Q: What does HSE06+D3 give for C3FN (P21/m) (remark: doubtful: two programs disagree under rVV10)?
A: The V/N is 16 Å^3/atom.